Calculated properties

compound & case & theory & remark & highest phonon wavenumber at q = 0 (without LO–TO splitting) [1/cm] \\
\hline
alpha-Ti & under biaxial strain of -1.2% in the (0001) plane & GFN1-xTB (tight binding) & without LO-TO splitting & 306 \\